First-principles data

1. an O vacancy with added S near the interface of SiO2 on Si0.5Ge0.5(001) strained to Si, 0.3 Å into the Si0.5Ge0.5 from interface 1: DFT-r2SCAN (remark: one site in one model; not checked against measurements) binding energy (positive if bound) relative to a free S atom (charge 0 before and after) 4.92 eV, binding energy (positive if bound) relative to a free S atom (Fermi level at the VBM of Si0.5Ge0.5) 4.92 eV, binding energy (positive if bound) relative to a free S atom (Fermi level at mid-gap of Si0.5Ge0.5) 4.92 eV, binding energy (positive if bound) relative to a free S atom (Fermi level at the CBM of Si0.5Ge0.5) 4.92 eV
2. regular C-C bond plus S near the SiO2-on-4H-SiC interface, polar faces, model 4, interface 1 (SiO2 on the silicon face, (0001), of 4H-SiC), 1.1 Å into the 4H-SiC: DFT-HSE06 (remark: one site in one model; the defect moves or rebonds away from this site; not checked against measurements) binding energy (positive if bound) relative to a free S atom (charge +2 before and after) 1.59 eV, binding energy (positive if bound) relative to a free S atom (charge +1 before and after) 2.43 eV, binding energy (positive if bound) relative to a free S atom (charge 0 before and after) 1.42 eV, binding energy (positive if bound) relative to a free S atom (Fermi level at the VBM of 4H-SiC) 1.59 eV, binding energy (positive if bound) relative to a free S atom (Fermi level at mid-gap of 4H-SiC) 1.42 eV, binding energy (positive if bound) relative to a free S atom (Fermi level at the CBM of 4H-SiC) 1.42 eV
3. regular Si-Si bond + S, near the SiO2/Si0.75Ge0.25(001) interface (Si0.75Ge0.25 strained to Si), at a depth of 1.6 Å in the Si0.75Ge0.25 from interface 1: HISS (remark: one site in one model; not checked against measurements) binding energy (positive if bound) relative to a free S atom (charge 0 before and after) 3.47 eV, binding energy (positive if bound) relative to a free S atom (Fermi level at the VBM of Si0.75Ge0.25) 3.47 eV, binding energy (positive if bound) relative to a free S atom (Fermi level at mid-gap of Si0.75Ge0.25) 3.47 eV, binding energy (positive if bound) relative to a free S atom (Fermi level at the CBM of Si0.75Ge0.25) 3.47 eV
4. an O vacancy with added S near the interface of amorphous HfO2 on amorphous InGaZnO4, 0.0 Å into the amorphous HfO2 from interface 1: DFT-r2SCAN (remark: one site in one model; includes a wider rearrangement of the stack; not checked against measurements) binding energy (positive if bound) relative to a free S atom (charge +1 before and after) 4.49 eV, binding energy (positive if bound) relative to a free S atom (charge 0 before and after) 4.49 eV
5. V_O–S complex near the a-SiO2/a-InGaZnO4 interface, z = 0.3 Å into amorphous SiO2, with z = 0 at interface 1: DFT-r2SCAN (remark: one site in one model; not checked against measurements) binding energy (positive if bound) relative to a free S atom (charge +1 before and after) 3.18 eV, binding energy (positive if bound) relative to a free S atom (charge 0 before and after) 4.37 eV